Calculated properties

BN [P63mc], (11-20) surface
functional: r²SCAN+rVV10
surface energy per unit area: 3.01 J/m^2